Simulation summary

## Ta2W2Cu (space group C2/m), on the lattice of Ta2W2Mo
GGA-PBEsol results
density of states within about 0.2 eV of the Fermi level: 0.896 states/eV per atom

## Cu3Ni3Sn2 (space group Fmmm), +3% (100) biaxial strain, out-of-plane dimension fixed
OFR2 results
density of states within about 0.2 eV of the Fermi level: 0.608 states/eV per atom

## SrZnSi (space group P6_3/mmc)
HSE12s results
density of states within about 0.2 eV of the Fermi level: 0.134 states/eV per atom

## Ti2CuGe (space group P4/mmm)
optB88-vdW results
density of states within about 0.2 eV of the Fermi level: 1.009 states/eV per atom
mean Fermi velocity: 2.553 10⁵ m/s

## AuAs (space group I4/mmm)
vdW-DF3-opt2 results
density of states within about 0.2 eV of the Fermi level: 0.397 states/eV per atom
mean Fermi velocity: 9.754 10⁵ m/s

## Mg2Sc2Si2O (space group I4/mmm)
r²SCAN results
density of states within about 0.2 eV of the Fermi level: 0.105 states/eV per atom

## TaPt2 (space group Cmcm), +4.5% shear strain between [001] and [100]
optB86b-vdW results
density of states within about 0.2 eV of the Fermi level: 0.406 states/eV per atom

## ScIrCu (space group Cmcm)
r²SCAN results
density of states within about 0.2 eV of the Fermi level: 0.483 states/eV per atom

## Sr2MgAlIn2 (space group Cm), +2.25% [010] uniaxial strain, lateral dimensions fixed
PBEsol+D3(BJ) results
density of states within about 0.2 eV of the Fermi level: 0.441 states/eV per atom

## PdO2F (space group C222_1), using the NiO2F cell parameters
rVV10+U results
density of states within about 0.2 eV of the Fermi level: 0.391 states/eV per atom

## TiPtZn (space group P-3m1)
MS2 results
density of states within about 0.2 eV of the Fermi level: 0.364 states/eV per atom

## Sc3CoAl3Ga2 (space group P-62m)
r²SCAN+rVV10 results
density of states within about 0.2 eV of the Fermi level: 0.370 states/eV per atom

## La2Ni2I (space group P-6m2)
v2-sregTM results
density of states within about 0.2 eV of the Fermi level: 0.967 states/eV per atom

## VWGe2Si2 (space group C2/m)
HISS results
density of states within about 0.2 eV of the Fermi level: 0.256 states/eV per atom

## ScRh2PtB (space group P4/mmm)
WC results
density of states within about 0.2 eV of the Fermi level: 0.061 states/eV per atom

## NbNiGe (space group P6_3mc), using the ZrNiGe cell parameters
MS-B86bl results
density of states within about 0.2 eV of the Fermi level: 0.672 states/eV per atom